[harmonic transition-state theory on r²SCAN+rVV10//rev-vdW-DF2] splitting of Si(CH3)3* into co-products Si(CH3)2* and CH3* on the (110) face of molybdenum (remark: the same calculation in rev-vdW-DF2 missed its lab check on barriers): decadic logarithm of the forward rate coefficient in s⁻¹ at 200 °C = 7.8, decadic logarithm of the forward rate coefficient in s⁻¹ at 300 °C = 8.7, decadic logarithm of the forward rate coefficient in s⁻¹ at 400 °C = 9.3, 300 °C reverse rate constant per site at unit coverages, log10(k/s⁻¹) = 4.0
[HSE06 on r²SCAN geometries] a-In–Ga–Zn–O with cation ratio In:Ga:Zn = 2:2:1, O atom (bonded to 2 In and 1 Ga; 2.14 Å from the defect) at interstitial H (charge -1; as a hydroxyl; nearest metals Ga at 2.7 Å, In at 2.7 Å, In at 2.8 Å, In at 2.9 Å and In at 3.1 Å) (remark: such values missed their lab check; a learned potential made the glass; metals trap two of the electrons, and in HSE06 such forms are almost never as stable as charge +1): oxygen-17 quadrupolar coupling C_Q = 5.61 MHz
[PBE0-D3(BJ)/SMD//B3LYP-D4] reaction of HBr with Ge(OH)3–OSiH3 (model compound for oxidized SiGe) that cleaves the Ge–O linkage in aqueous solution, 3 further explicit waters, etchant at 1 mol/L, its parts already together, associative path (remark: this method missed its lab check; the change with temperature is unreliable): per-bond log10 TST rate (rate in s⁻¹) for 1 M preassociated etchant at T = 80 °C = 4.3
[DFT-r2SCAN] amorphous indium zinc oxide with an atomic In:Zn ratio of 1:3, O atom (bonded to 1 In and 4 Zn; to 1 In and 3 Zn without the defect; 3.82 Å from the defect) at interstitial H (charge -1; as a hydroxyl; nearest metals Zn at 2.3 Å, Zn at 2.4 Å, Zn at 2.5 Å, Zn at 2.7 Å and Zn at 2.9 Å) (remark: not checked against measurements; a learned potential made the glass; it may ionize in a larger cell; metals trap two of the electrons, and in HSE06 such forms are almost never as stable as charge +1; includes a lasting rearrangement of the glass; without the cell's charged background, about 0.2 eV higher per unit of positive charge; with the core hole its sign may differ): initial-state contribution to the O 1s binding energy shift from the average over O atoms in the defect-free film = 0.41 eV, O 1s binding energy shift in the initial-state approximation, relative to the same atom without the defect = -0.03 eV
[ωB97M-V//ωB97X-D3(BJ)] gas-phase dissociative electron attachment e⁻ + Cu(nacnac)(PH3) → Cu(PH3) + nacnac⁻, nacnac: N,N'-dimethyl-2,4-pentanediiminato (remark: not checked against measurements): reaction threshold energy from thermochemistry at 0 K = 2.42 eV
[DFT-PBEsol] ruthenium monoaluminide (space group Pm-3m, No. 221), Ge_Ru (remark: not checked against measurements): ΔE_f relative to the most stable Ge site (Ru-rich limit set by E_f = 0 for a native defect) = 2.60 eV, ΔE_f relative to the most stable Ge site (Al-rich limit set by E_f = 0 for a native defect) = 0.33 eV, relative formation energy of Ge (most stable site = 0) at chemical potentials midway between the two limits = 1.46 eV
[transition-state theory on r²SCAN+rVV10] a single Ru adatom on Cu(100) with Ir in a quarter of its top layer (remark: not checked against measurements; the adatom is metastable, as it's lower once it enters or rearranges the surface; the added element's arrangement is assumed): hop frequency per pathway in the easiest direction at 25 °C = 2.5e-05 s⁻¹, hop frequency per pathway in the easiest direction at 100 °C = 0.071 s⁻¹, hop frequency per pathway in the easiest direction at 250 °C = 630 s⁻¹, hop frequency per pathway in the easiest direction at 400 °C = 96000 s⁻¹
[transition-state theory on HSE06-D3(BJ)//r²SCAN+rVV10] alpha-cristobalite SiO2(101) with 4.9 surface NH2 sites/nm², reaction N-H* + SiMe3(NMe2) → N-SiMe3* + HNMe2 (SiMe3(NMe2) = (dimethylamino)trimethylsilane), 1.63 nm² cell, gas at 10 Pa (remark: r2SCAN+rVV10 missed its lab check on sticking probabilities; the slab has a lower form; the surface is metastable, as it has a lower form): Arrhenius parameter E_a for the rate constant from the adsorbed state at 250 °C = 1.33 eV, log10 of the forward rate constant from the adsorbed state (s⁻¹) at 250 °C = -2.4, log10(k_rev/s⁻¹) at 250 °C = -4.6, log10 of the reactive uptake coefficient at 250 °C = -13.7
[HSE06 on r²SCAN+rVV10 geometries] polar orthorhombic (Pca21) HfO2 with Ba on 3.12% of the cation sites and compensating vacancies on 1.56% of the O sites, stress-free, one quasi-random Hf31BaO63 cell, uniform polarization reversal with oxygen crossing the cation planes, through Pbcm: theoretical band-gap energy (at the transition state) = 5.2 eV
[r²SCAN (VASP)] AlSb (space group F-43m), As on Al's site at the intrinsic stacking fault on (111), charge 0 (remark: not checked against measurements): segregation energy at the site closest to the fault plane (negative = bound) = -0.127 eV, change in the fault energy per 1% of sites (of the Al sites, estimated for a dilute random solution) = -1.9 mJ/m²
[PBE0-D3(BJ) on r²SCAN+rVV10 geometries] non-crystalline Si2N2O, reaction Si-O + HF → Si-F + H-O of one molecule with one Si-O bond, at one 1.63 Å bond picked for a low transition state, with the attacked Si bonded to 3 O and 1 N, and the leaving O to 2 Si at an angle of 120° to the bond (remark: not checked against measurements; a learned potential made the glass): energy of the pre-reaction complex relative to the gas-phase molecule and the bare glass = -0.48 eV
[RPBE] diffusion of H along the fcc Ag Σ5 (310)[001] symmetric tilt GB (remark: the same calculation in r2SCAN missed its lab check): substitutional H energy relative to the most stable H site there = 0.35 eV, energy of H in the interstitial position above its ground-state configuration there = 0.00 eV
[r²SCAN+rVV10] Ge(100)-(2×1):H with one H bonded to each Ge of every dimer, band of the antisymmetric Hf-N stretch of N bonded to two C and Hf (mixed with the rock of CH3 bonded to N; one mode per cell) at the reacting site after the step Ge-H* + Hf(NEtMe)4 → Ge-Hf(NEtMe)3* + HNEtMe, 1.3 nm² cell (remark: the product may have lower forms): harm. freq. = 517 cm^-1, ν̃_harm with H replaced by ²H = 465 cm^-1
[transition-state theory on optB88-vdW//r²SCAN+rVV10] amorphous HfO2 surface bearing 6.7 OH groups per nm², reaction O-H* + Hf(NMe2)4 → O-Hf(NMe2)3* + HNMe2 (Hf(NMe2)4 = tetrakis(dimethylamido)hafnium) at a full inhibitor layer of iodoethane (bound by EtI → C2H5* + I*; 1.7 per nm²), 1.19 nm² cell, gas at 10 Pa (remark: not checked against measurements; crowded by its periodic images; one patch of a glass that a learned potential made; other bonds change too; with estimated vibrations): log10(r_net / s⁻¹) per site at 150 °C, competing reactions neglected = 4.1, log10(r_net / s⁻¹) per site at 250 °C, competing reactions neglected = 4.1, log10(r_net / s⁻¹) per site at 350 °C, competing reactions neglected = 4.0
[DFT-PBEsol] B substituting for Si at the coincidence interface of tetragonal WSi2(110) with Ti-terminated TiN(111), one solute atom per 0.71 nm², matched at 4:9 surface cells, rotated by 0.2°, TiN strained by 1.2% and 0.4% (remark: the same calculation in r2SCAN missed its lab check; an idealized interface, with no sites tried inside the TiN; the conductor would break within itself first): Rice-Wang ΔW_sep per solute, solute retained on the cleaved WSi2 surface (< 0 embrittling) = 0.83 eV
[LAK on r²SCAN geometries] amorphous In-Zn oxide (In:Zn = 1:2), O atom (bonded to 4 Zn; 2.88 Å from the defect) at an O vacancy holding one H (charge -1; as H on metal; the missing O was bonded to 1 In and 3 Zn; nearest metals In at 1.9 Å, Zn at 1.9 Å, Zn at 2.3 Å, Zn at 2.4 Å and Zn at 3.6 Å) (remark: such values missed their lab check; a learned potential made the glass; it may ionize in a larger cell; metals trap two of the electrons, and in HSE06 such forms are almost never as stable as charge +1): oxygen-17 quadrupolar coupling C_Q = 1.88 MHz